Nb₂AuCuSi₄ in #115; PET-MAD-S 1.6 (machine-learned potential); lowest optical phonon at the zone centre (negative if imaginary) 63.88 cm⁻¹
YCrO3 in Pnma; r2SCAN meta-GGA (remark: not the ground state); longest distance from Y to its first shell of neighbours 2.656 Å
rhombohedral Sb in #166, -0.5% isotropic strain within the (0001) plane; SCAN (remark: doubtful); density of states within about 0.2 eV of the Fermi level 0.076 states/eV per atom
Sc₃In₃AlN₇ in #8; PET-MAD-S 1.6 (machine-learned potential); volume 11.4 Å³/atom
La₃Rh₂ in #148; r2SCAN meta-GGA; volume 26.5 Å³/atom
Ga₂AlN₃ in #156, P3m1-type order, 33% pairs of dissimilar atoms; DFT-LDA (remark: doubtful: it includes the strain energy of another functional's geometry); energy relative to the P3m1 order with 17% unlike pairs 0.041 meV/atom
CdIn₄As₄Se in #160; MACE-MPA-0 (machine-learned potential); volume 29.9 Å³/atom
Gd₂Co₂Pb in #127; PBE+U; volume 21.4 Å³/atom
SrFeNS2 in P4/mmm; DFT (PBE); density of states within about 0.2 eV of the Fermi level 0.760 states/eV per atom; spin polarisation near the Fermi level -58.54 %; largest spin moment on one atom 1.613 μB
SiGa in #225; DFT (PBE); formation energy 0.32 eV/atom
Mg₂SnPBr₃ in #123; DFT-LDA; density 4.290 g/cm³; mean distance to the nearest neighbour 2.754 Å; lattice constant a 5.552 Å; lattice constant c 5.501 Å; mean distance from the Br site to its 4 nearest neighbours 2.767 Å
SiGe in Cm, -1.6% biaxial strain in the (010) plane; HSE06 hybrid DFT; calculated smallest direct gap 1.512 eV
GeBi₂Te₄, nanosheet, in-plane εxx = εyy = +1%; r2SCAN meta-GGA; calculated band gap 1.13 eV
L10 FeNi in #123; DFT (PBE); net magnetic moment 1.63 μB/atom; vs measured: Fe0.5Ni0.5 (alloy, Fm-3m): saturation moment per atom = 1.56 μB (single crystal, 300 K, disordered, volume magnetization)
Fe₈Co₇Ni in #123; PET-OMat-S (machine-learned potential); volume 11.5 Å³/atom
NiAs-type AlAs in #194, at 4 GPa; SCAN; calculated band gap 0.00 eV; vs measured: AlAs (cubic, F-43m) at ambient pressure: band gap = 2.16 eV (indirect)